First-principles data

When Ru_4 cluster supported on a MoS2 monolayer (unreacted with the surface) is calculated with GGA-PBEsol (remark: the same calculation in r2SCAN+rVV10 missed its lab check), the energy of the heaped or upright form less the flat-lying form is -1.14 eV.